{"formula": "trigonal Hf2TaC3", "sg": "P-3m1", "xc": "r²SCAN", "resistivity times mean free path, ρλ (in the basal plane) [10⁻¹⁶ Ω m²]": 13.42, "resistivity times mean free path, ρλ (along c) [10⁻¹⁶ Ω m²]": 15.40, "Poisson's ratio (Hill average)": 0.189, "longitudinal speed of sound in a polycrystal [km/s]": 6.535, "transverse speed of sound in a polycrystal [km/s]": 4.048, "elastic Debye temperature [K]": 580.9}